Formula & Space group & System & Theory & Remark & Result \\
\hline
Ruddlesden-Popper Sr4Ti3O10 with 1 Hf for Ti in 2 formula units & - & stress-free, space group C2/m & DFT-PBEsol & not checked against measurements & min. optical phonon freq. at Γ (34 atoms/cell, no NAC) 31 cm-1; highest zone-centre optical phonon frequency in the 34-atom cell without LO-TO splitting 826 cm-1 \\
the reaction SiFI2* → SiFI* + I* on Si-terminated TaSi2(10-12) & - & - & harmonic transition-state theory on optB88-vdW//rev-vdW-DF2 & the same calculation in rev-vdW-DF2 missed its lab check on barriers & log10 of the forward rate constant in s⁻¹ at 200 °C 11.5; log10 of the forward rate constant in s⁻¹ at 300 °C 11.7; log10 of the forward rate constant in s⁻¹ at 400 °C 11.8 \\
the gas-phase ion-pair formation e⁻ + ZrCl3(OCH2CF3) → ZrCl2(OCH2CF3)⁺ (rearranged) + Cl⁻ + e⁻ & - & - & r²SCAN-D4//ωB97X-D3(BJ) & not checked against measurements & 0 K thermochemical threshold energy 8.18 eV \\
cyclo[CH(SiI₃)CHCHCHCH]* → cyclo[CH(SiI₂)CHCHCHCH]* + I* on the Si-terminated (111) surface of CoSi₂ & - & - & harmonic transition-state theory on r²SCAN+rVV10//rev-vdW-DF2 & the same calculation in rev-vdW-DF2 missed its lab check on barriers & log10 of the forward rate constant in s⁻¹ at 200 °C 4.4; log10 of the forward rate constant in s⁻¹ at 300 °C 6.1; log10 of the forward rate constant in s⁻¹ at 400 °C 7.3; log10 of the site-normalized backward rate constant in s⁻¹ at unit coverages, 300 °C -6.7; log10 γ at 300 °C, γ = reaction probability per gas-surface collision -2.7 \\
a-InGaZnO (In:Ga:Zn = 10:1:1) & - & O atom (bonded to 4 In; 2.95 Å from the defect) at an O vacancy holding one H (charge +1; as H on metal; the missing O was bonded to 2 In, 1 Ga and 1 Zn; nearest metals In at 2.1 Å, Zn at 2.2 Å, In at 2.2 Å, Ga at 2.4 Å and In at 3.6 Å) & LAK on r²SCAN geometries & such values missed their lab check; a learned potential made the glass & C_Q (e²qQ/h) of ¹⁷O 1.84 MHz \\
amorphous oxide of In and Zn in the atomic ratio 1:3 & - & O atom (bonded to 2 In and 2 Zn; 3.91 Å from the defect) at interstitial H (charge -1; as a hydroxyl; nearest metals Zn at 2.4 Å, Zn at 2.5 Å, Zn at 2.6 Å, Zn at 2.6 Å and Zn at 2.7 Å) & DFT-r2SCAN & not checked against measurements; a learned potential made the glass; it may ionize in a larger cell; metals trap two of the electrons, and in HSE06 such forms are almost never as stable as charge +1; without the cell's charged background, about 0.2 eV higher per unit of positive charge; with the core hole its sign may differ & initial-state O 1s core-level shift (CLS) from the mean O binding energy in the defect-free film 0.12 eV; O 1s binding energy shift in the initial-state approximation, relative to the same atom without the defect 0.13 eV \\
additional N atom in a-WN & - & in one cell, at the highest saddle of the easiest endless path, with nearby atoms N 1.75, W 1.86, W 1.93 Å away & DFT-r2SCAN & a learned potential made the glass & imaginary vibrational frequency of N in the fixed host (lowest of three modes) 224 cm⁻¹; rigid-host ν_vib(N) for the middle of the three modes 386 cm-1; nitrogen vibrational wavenumber in the fixed host (highest of three modes) 850 cm-1 \\
gas-phase dissociation InCl2(Me-amd) → InCl(Me-amd) + Cl & - & Me-amd: N,N'-dimethylacetamidinato & PBE0-D3(BJ)//ωB97X-D3(BJ) & not checked against measurements & 0 K bond dissociation energy 3.99 eV \\
WCl5 adsorbed on bare Mo(110) & - & coverage 0.89 per nm², intact & r²SCAN+rVV10 & at best metastable, as a reacted form is lower in r2SCAN+rVV10 & surface deformation energy 0.29 eV; adsorbate deformation energy 2.93 eV; interaction energy between the distorted adsorbate and distorted surface -9.27 eV; nonlocal correlation contribution to the adsorption energy (dispersion) -0.88 eV; ZPE change on adsorption 0.01 eV; highest normal-mode wavenumber of the adsorbate in the harmonic approximation 318 cm-1 \\
a-InGaZnO (In:Ga:Zn = 1:3:6) & - & O atom (neighbours Ga at 1.87 Å (which has 3 O), Zn at 1.99 Å (4 O), Zn at 2.07 Å (4 O), In at 2.50 Å (6 O); 1.61 Å from the defect) at an O vacancy (charge +1; the missing O was bonded to 2 Ga and 1 Zn; nearest metals Ga at 1.1 Å, Ga at 2.1 Å, Zn at 2.4 Å, Zn at 3.1 Å and Zn at 3.6 Å) & LAK on r²SCAN geometries & not checked against measurements; a learned potential made the glass; this form is never the stable one in HSE06 & ¹⁷O a_iso -41.3 MHz; smallest-magnitude ¹⁷O A-tensor principal component -25.4 MHz; ¹⁷O hyperfine tensor eigenvalue of second-largest magnitude -25.7 MHz; ¹⁷O hyperfine principal value (largest in magnitude) -72.7 MHz \\
O_i defect in amorphous Ga-Zn oxide, cation ratio Ga:Zn = 5:1 & - & at a site where it rests at charge 0 as a peroxide ion, with O bonded to Ga at 1.90 Å, Ga at 2.23 Å, Zn at 2.36 Å, and O bonded to Ga at 1.96 Å, Ga at 2.08 Å & DFT-HSE06 & a learned potential made the glass; not checked against measurements, and a related check on crystals missed; a single hole may be bound too weakly; one site in one model & (0/-1) defect level below the bottom of the conduction band 1.46 eV; (-1/-2) defect level below the bottom of the conduction band 2.18 eV; (0/-1) defect level above the top of the valence band 2.17 eV; (-1/-2) defect level above the top of the valence band 1.45 eV \\
(2×2)-O/Ru(0001) (0.25 ML, hcp hollow) & - & C atom (bonded to 2 H, N and C) of intact adsorbed BuNH2, adsorption density 0.99 nm⁻² & PBEsol ΔSCF on r²SCAN+rVV10 geometries & not checked against measurements & core-level C 1s binding-energy shift (relative to C bonded to 2 H, N and C in gaseous BuNH2, after adding the adsorbate-free surface's work function) -0.44 eV \\
gas-phase dissociative ionization e⁻ + EtCpH → C7H9 (SMILES C[CH]C1=CC=CC1) + H⁺ + 2 e⁻ & - & parent molecule: 1-ethylcyclopentadiene & PBE0-D3(BJ)//ωB97X-D3(BJ) & - & 0 K thermochemical threshold energy 16.76 eV \\
aqueous cleavage of the Sn-O bond of Sn(CH3)(OH)2-OSn(OH)2CH3 (a cluster model of a tin-oxo resist) by F⁻ & - & 3 extra explicit H2O, [etchant] = 1 M, incoming ligand coordinates to the metal first & ωB97M-V/C-PCM//B3LYP-D4 & this method missed its lab check; the change with temperature is unreliable; the metal has fewer neighbors than in many solids, so may react far more easily than its film; the metal may hold too few waters; ωB97M-V's barriers on metals are below measured ones; forms with a further bridge, which can be much lower, were left out & log10 of the reaction rate per bond in 1/s from the Eyring equation at 80 °C with 1 M etchant 6.6 \\
LaYO₃ perovskite & - & orthorhombic Pnma, fully relaxed, pseudocubic setting with a ≤ b ≤ c & PBEsol on r²SCAN+rVV10 geometries & not checked against measurements & avg. O Born effective charge (BEC, aa component) -2.76 e; avg. O Born effective charge (BEC, bb component) -2.76 e; site-averaged BEC of O along c -2.52 e \\
gas-phase ion-pair formation e⁻ + BMe2(NHMe) → BMe(NHMe)⁺ + CH3⁻ + e⁻ & - & - & r²SCAN-D4//ωB97X-D3(BJ) & not checked against measurements & 0 K thermochemical threshold energy 10.17 eV \\
monoclinic ZrO2 & P21/c & Mo on Zr's site, charge +2, atom: Zr with 7 O at 2.04 to 2.24 Å, 4.0 Å from the defect & HSE06 ΔSCF on r²SCAN geometries & such values missed their lab check, which had only other elements & Zr 3d core-level shift (CLS) referenced to the ideal bulk crystal 0.53 eV \\
OH-terminated amorphous Al₂O₃ (7.2 OH nm⁻²) & - & full inhibitor layer of hexamethyldisilazane (bound by SiMe3(NHSiMe3) + H* → SiC3H9* + SiC3H11N), supercell area 1.11 nm², surface density 2.7 molecules per nm² & HSE06-D3(BJ)//r²SCAN+rVV10 & r2SCAN+rVV10 missed its lab check on layers' densities and losses; one patch of a glass that a learned potential made; the slab has a lower form; this layer may not form & mean energy of reaction per molecule -0.94 eV; re-adsorption reaction energy of the least strongly bound molecule -0.83 eV \\
one Ir atom on a substrate-free 1H-TaS₂ single layer with an isolated S vacancy in the upper atomic plane of S & - & initial adsorption site, atom arriving from below & rev-vdW-DF2 & the same calculation in r2SCAN+rVV10 missed its lab check & signed height from the midplane of the layer, positive above -1.75 Å \\
Th at the coincidence interface of Ir(111) with TiN(001) & - & one solute atom per 1.02 nm², matched at 16:11 surface cells, rotated by 4.3°, TiN strained by 3.6% and 0.3% & RPBE & not checked against measurements; an idealized interface, with no sites tried inside the TiN & segregation energy at the most stable site, relative to a substitutional site in bulk Ir (negative = favorable segregation) -1.79 eV \\
LaScO₃ perovskite & - & P21/m phase, (001) film, biaxial strain of -1%, a ≤ b in pseudocubic notation & DFT-PBEsol & the same calculation in r2SCAN+rVV10 missed its lab check; r2SCAN+rVV10 missed a lab check of how strain shifts anatase's soft mode & ω_soft (E ∥ a) 161 cm-1; polar soft-mode frequency ωSM along b 139 cm-1; soft TO mode frequency for E ∥ c 161 cm-1; soft-mode share of the a-axis lattice permittivity 0.24; b-axis soft-mode contribution normalized to the b-axis ionic dielectric constant 0.58; fraction of the c-axis ionic permittivity due to the soft mode 0.33 \\
one Na atom on a substrate-free 1H-WSe₂ single layer with an isolated Se vacancy in the upper atomic plane of Se & - & - & HSE06+rVV10 on r²SCAN+rVV10 geometries & not checked against measurements & penetration barrier from above, relative to the landing site 6.28 eV; permeation barrier through the sheet from the lower side, relative to the adsorption site where the atom lands 5.67 eV \\
clean Si(001)-2×1 & - & band of the Si-P stretch of PH2 bonded to Si (mixed with the motion of the slab's own bonds; one mode per cell) at the reacting site after the step PH3(g) → PH2* + H* (at the two atoms of one dimer (bare Si and bare Si)), 2.4 nm² cell & DFT-PBEsol & the product may have lower forms & mean length of the bonds involved in the stretch 2.273 Å \\
GaN & P63mc & ordered alloy with In on 1 of 2 Ga sites, wurtzite structure, neutral GaInN2 cell of symmetry P3m1, In fills whole (0001) planes, in tension along [0001], other stresses relaxed & DFT-r2SCAN & on a k-mesh that may miss the band edges & calculated band gap at 12.5% tensile strain (highest occupied to lowest unoccupied level, zero if the solute adds carriers) 0.00 eV; calculated band gap at 15% tensile strain (highest occupied to lowest unoccupied level, zero if the solute adds carriers) 0.00 eV; calculated band gap at 16.2% tensile strain (highest occupied to lowest unoccupied level, zero if the solute adds carriers) 0.00 eV; calculated band gap at 17.5% tensile strain (highest occupied to lowest unoccupied level, zero if the solute adds carriers) 0.00 eV \\